r2SCAN gives the Ag-Au-Al compound Ag4AuAl in Cmmm, No. 65 a field gradient Vzz (Al) of -0.16 ×10²¹ V/m², a field gradient's asymmetry (Al) of 0.37, a quadrupole coupling size (Al) of 0.565 MHz and a highest NQR line (Al) of 0.165 MHz.
r²SCAN+rVV10 gives BaBrO4Os in C2/m, No. 12 a field gradient Vzz (Ba) of 4.52 ×10²¹ V/m², a field gradient's asymmetry (Ba) of 0.81, a quadrupole coupling size (Ba) of 25.8 MHz, a highest NQR line (Ba) of 14.3 MHz, a field gradient Vzz (Br) of 13.9 ×10²¹ V/m² and a field gradient's asymmetry (Br) of 0.01.
r2SCAN predicts that strontium gallium antimonide (Sr5Ga2Sb) in I4/mcm, No. 140 has a field gradient Vzz (Ga) of 4.16 ×10²¹ V/m², a field gradient's asymmetry (Ga) of 0.65, a quadrupole coupling size (Ga) of 17.2 MHz, a highest NQR line (Ga) of 9.18 MHz, a field gradient Vzz (Sb) of 3.03 ×10²¹ V/m² and a field gradient's asymmetry (Sb) of 0.00.
r2SCAN gives the Sc-Ni-Ru compound Sc4Ni2Ru in R-3m, No. 166 a field gradient Vzz (Ni) of -1.15 ×10²¹ V/m², a field gradient's asymmetry (Ni) of 0.00, a quadrupole coupling size (Ni) of 4.49 MHz, a highest NQR line (Ni) of 2.25 MHz, a field gradient Vzz (Ru) of 0.65 ×10²¹ V/m² and a field gradient's asymmetry (Ru) of 0.00.
r²SCAN+U gives lithium vanadium oxide (LiV2O4) in R-3m, No. 166 a field gradient Vzz (Li) of -0.01 ×10²¹ V/m².
r2SCAN predicts that MnSbS2 in R-3m has a field gradient Vzz (Mn) of -0.41 ×10²¹ V/m², a field gradient's asymmetry (Mn) of 0.00, a quadrupole coupling size (Mn) of 3.23 MHz, a highest NQR line (Mn) of 0.970 MHz, a field gradient Vzz (Sb) of 23.4 ×10²¹ V/m² and a field gradient's asymmetry (Sb) of 0.00.
r2SCAN gives Nb6ZnIn in Cmmm a field gradient Vzz (Zn) of -1.17 ×10²¹ V/m², a field gradient's asymmetry (Zn) of 0.69, a quadrupole coupling size (Zn) of 3.46 MHz, a highest NQR line (Zn) of 0.964 MHz, a field gradient Vzz (In) of -3.42 ×10²¹ V/m² and a field gradient's asymmetry (In) of 0.41.
r2SCAN predicts that potassium beryllium phosphide (KBeP) in Pnma, No. 62 has a field gradient Vzz (K) of 0.87 ×10²¹ V/m², a field gradient's asymmetry (K) of 0.98, a quadrupole coupling size (K) of 1.26 MHz, a highest NQR line (K) of 0.726 MHz, a field gradient Vzz (Be) of 0.90 ×10²¹ V/m² and a field gradient's asymmetry (Be) of 0.22.
r2SCAN gives lithium thallium strontium oxide (LiTlSrO3) in P21/m, No. 11 a field gradient Vzz (Li) of 0.045 ×10²¹ V/m², a field gradient's asymmetry (Li) of 0.98, a quadrupole coupling size (Li) of 0.043 MHz, a highest NQR line (Li) of 0.025 MHz, a field gradient Vzz (Tl) of -18.0 ×10²¹ V/m² and a field gradient's asymmetry (Tl) of 0.39.
r²SCAN+rVV10 gives cesium beryllium vanadium telluride (CsBeVTe3) in P21/m, No. 11 a field gradient Vzz (Cs) of -6.58 ×10²¹ V/m², a field gradient's asymmetry (Cs) of 0.94, a quadrupole coupling size (Cs) of 0.546 MHz, a highest NQR line (Cs) of 0.106 MHz, a field gradient Vzz (Be) of -0.171 ×10²¹ V/m² and a field gradient's asymmetry (Be) of 0.04.
r²SCAN+U gives CeCl2LaO2 in P4mm, No. 99 a field gradient Vzz (La) of 5.00 ×10²¹ V/m², a field gradient's asymmetry (La) of 0.13, a quadrupole coupling size (La) of 24.9 MHz, a highest NQR line (La) of 5.33 MHz, a field gradient Vzz (O) of -0.43 ×10²¹ V/m² and a field gradient's asymmetry (O) of 0.54.
r2SCAN gives B3Be2KO7 in C2/c, No. 15 a field gradient Vzz (K) of 2.11 ×10²¹ V/m², a field gradient's asymmetry (K) of 0.22, a quadrupole coupling size (K) of 3.07 MHz, a highest NQR line (K) of 1.55 MHz, a field gradient Vzz (Be) of -0.33 ×10²¹ V/m² and a field gradient's asymmetry (Be) of 0.24.
r2SCAN gives the Ba-Ga-Al-Pb compound Ba5Ga2Al3Pb in P-6m2, No. 187 a field gradient Vzz (Ga) of -2.37 ×10²¹ V/m², a field gradient's asymmetry (Ga) of 0.00, a quadrupole coupling size (Ga) of 9.81 MHz, a highest NQR line (Ga) of 4.91 MHz, a field gradient Vzz (Al) of -1.12 ×10²¹ V/m² and a field gradient's asymmetry (Al) of 0.58.
r2SCAN predicts that the Zr-Ga compound ZrGa3 in Pm-3m, No. 221 has a field gradient Vzz (Zr) of 0.00 ×10²¹ V/m², a field gradient Vzz (Ga) of 7.49 ×10²¹ V/m², a field gradient's asymmetry (Ga) of 0.00, a quadrupole coupling size (Ga) of 31.0 MHz and a highest NQR line (Ga) of 15.5 MHz.
r²SCAN+U predicts that MnSe2O5 in C2/c has a field gradient Vzz (Mn) of 1.01 ×10²¹ V/m², a field gradient's asymmetry (Mn) of 0.58, a quadrupole coupling size (Mn) of 8.06 MHz, a highest NQR line (Mn) of 2.29 MHz, a field gradient Vzz (Se) of -37.2 ×10²¹ V/m² and a field gradient's asymmetry (Se) of 0.48.
r2SCAN predicts that the Zr-Zn-Al compound Zr2ZnAl in Cmmm, No. 65 has a field gradient Vzz (Zr) of 3.08 ×10²¹ V/m², a field gradient's asymmetry (Zr) of 0.17, a quadrupole coupling size (Zr) of 13.1 MHz, a highest NQR line (Zr) of 3.91 MHz, a field gradient Vzz (Zn) of -3.28 ×10²¹ V/m² and a field gradient's asymmetry (Zn) of 0.09.